Calculated properties

Task: estimate the ωB97X-D3(BJ) result for the gas-phase conversion of Ga(C<sub>2</sub>H<sub>5</sub>)<sub>3</sub> to Ga(C<sub>2</sub>H<sub>5</sub>)<sub>2</sub>(PH<sub>2</sub>) via protonolysis by PH<sub>3</sub> with release of C<sub>2</sub>H<sub>6</sub>.
Answer: Ga-P distance (new bond in the first product) 2.31 Å, Ga-P Mayer bond order (new bond in the first product) 1.06, Hirshfeld charge on the Ga in the first product 0.44 e, H-C distance (new bond in the second product) 1.10 Å and H-C Mayer bond order (new bond in the second product) 0.98